formula  space group  case  method  work function [eV]
LiY2Os  Fm-3m  (331)-oriented surface  r²SCAN+rVV10  2.9
Ba12Ni7  R-3m  (12-32) surface  r²SCAN  2.3
SrPtP  P2_13  (110)-oriented surface  r²SCAN  2.3
LaMgPd2  Fm-3m  (110)-oriented surface  r²SCAN  2.8
BaPtGe3  I4mm  (100)-oriented surface  GGA-PBE  3.6
CsPt2Ge  R-3m  (0001)-oriented surface  GGA-PBE  1.2
BaPtP  P213  (100) surface  r²SCAN  3.0
NiAs-type ScTe  P6_3/mmc  (10-10)-oriented surface  r²SCAN+rVV10  3.8
TaMnFeSi  F-43m  (210)-oriented surface, ISPIN = 1  r²SCAN  4.0
La2NiSb  Pnma  (001)-oriented surface  r²SCAN+rVV10  2.8
AcPt2Si2  P4/nmm  (111)-oriented surface  r²SCAN  3.7
full-Heusler Ru2TiSi  -  (311)-oriented surface  r²SCAN+rVV10  3.7